Compound	Space group	System	Functional	Remark	Result
Nb2AlC MAX phase	P63/mmc	Cr substituting for Al, 1 in 8	DFT (r2SCAN)	doubtful	ΔE_sub 1.76 eV
Sr2Cu	I4/mcm	(101) surface, 7.7 Å film	HSEsol	-	computed E_gap 0.00 eV
hexagonal LaPd₃In₂ intermetallic	P6₃/mmc	-	DFT (PBEsol)	-	density of states within about 0.4 eV of the Fermi energy 0.545 states/eV per atom
TiGaAl	I41/amd	-	DFT (r2SCAN)	-	density of states within about 0.4 eV of the Fermi energy 0.413 states/eV per atom
monoclinic PdS₄Ta₂Te₂	C2/m	-	r2SCAN+D3(BJ)	-	enthalpy of formation -0.84 eV atom⁻¹
orthorhombic BrO₄Tl	Pnma	(001) surface plane, thickness t = 7.6 Å	sX-LDA	-	computed lowest direct band-gap energy E_dir 4.927 eV
tetragonal rubidium copper chloride RbCuCl₃	I4/mcm	(100) surface plane, thickness t = 14.1 Å	BEEF-vdW	doubtful: it includes the strain energy of another functional's geometry	surface energy γ 0.15 J m⁻²
orthorhombic CoSn₄ intermetallic	Ccce	(010) surface plane, thickness t = 17.2 Å	DFT (r2SCAN)	doubtful: this method may have relaxed the cell to another structure than the given one	workfunction 4.61 eV
orthorhombic Mo₃ReS₆Te₂	Pmm2	neutral antisite Te on the S sublattice (site 3 of 3), calculated in a cell of 24 atoms	r2SCAN+D3(BJ)	-	mean outward relaxation of the nearest neighbours around the defect 0.069 Å; maximum host-atom displacement Δr_max 0.111 Å
Sr2Ga3	Fdd2	-	DFT (r2SCAN)	-	unit-cell edge length a 10.48 Å; b 15.80 Å; c 6.330 Å
hexagonal ThHg₃ intermetallic	P6₃/mmc	Au replacing Hg, 1/18 substitution	DFT (PBEsol)	-	density of states within about 0.4 eV of the Fermi energy 0.617 states/eV per atom
monoclinic LaLu₃SSeTe₂	Pm	-	DFT (r2SCAN)	-	mean interatomic distance between lanthanum and its 6 nearest neighbouring atoms 3.066 Å; mean interatomic distance between lutetium and its 6 nearest neighbouring atoms 2.926 Å